crystal  space group  theory  remark  result
Na4InI5  Immm  DFT (PBEsol)  -  hole mass (harmonic mean over directions) 0.467 m_e; shear modulus (Hill average) 8.11 GPa; Young's modulus (Hill average) 21.00 GPa; Poisson's ratio (Hill average) 0.294; longitudinal speed of sound in a polycrystal 2.621 km/s
cubic TaCrSrBaO6  #216  DFT (r2SCAN)  not the ground state; doubtful  hole mass (harmonic mean over directions) 2.736 m_e